Calculated properties

We ran HSE06 on r2SCAN geometries on an O atom (bonded to 1 In, 1 Ga and 2 Zn; 2.96 Å from the defect) at an O vacancy holding one H (charge -1; as H on metal; the missing O was bonded to 3 In and 1 Zn; nearest metals In at 1.8 Å, In at 2.1 Å, Zn at 2.2 Å, In at 2.3 Å and Ga at 3.2 Å) in a-InGaZnO (In:Ga:Zn = 2:1:1) (remark: such values missed their lab check; a learned potential made the glass; it may ionize in a larger cell; metals trap two of the electrons, and in HSE06 such forms are almost never as stable as charge +1) and found that its quadrupole coupling C_Q of ¹⁷O is -2.87 MHz.